DFT results

## BeCuGaSe3 (Cm, monoclinic)
PET-OMAD-S+D3(BJ) (machine-learned potential) results
bulk modulus B: 76 GPa

## LaIrRhSb2 (P4/nmm)
SevenNet-l3i5 (machine-learned potential) results
bulk modulus B: 110 GPa

## CsRbLiCdF6 (F-43m, cubic)
SevenNet-0 (machine-learned potential) results
bulk modulus B: 33 GPa

## BaIrGa2 (P63/mmc, hexagonal)
SevenNet-l3i5 (machine-learned potential) results
bulk modulus B: 80 GPa

## IrPd2Zn5 (I4/mmm, tetragonal)
DFT (PBEsol) results
bulk modulus B: 167 GPa

## germanium dioxide (C2/m, monoclinic)
rigid-ion Morse (force field) results
bulk modulus B: 222 GPa
expt.: GeO2 (amorphous): bulk modulus 23 GPa

## Rh3CuZn2 (Cmmm, orthorhombic)
DFT (PBEsol) results
bulk modulus B: 207 GPa

## BeAg2SnSe4 (I-42m, tetragonal)
DFT (PBEsol) results
bulk modulus B: 59 GPa

## CsLiCdTe2 (I-4m2, tetragonal)
HSE06 hybrid DFT results
bulk modulus B: 18 GPa

## ordered Mg0.6Cd0.2Hg0.2Se0.2Te0.8 (P1, triclinic)
PET-OMat-S+D3(BJ) (machine-learned potential) results
bulk modulus B: 41 GPa

## GeCr2VS6 (R3, rhombohedral)
MACE-MPA-0 (machine-learned potential) results
bulk modulus B: 71 GPa

## half-Heusler ZrNiBi
DFT (PBEsol) results
bulk modulus B: 116 GPa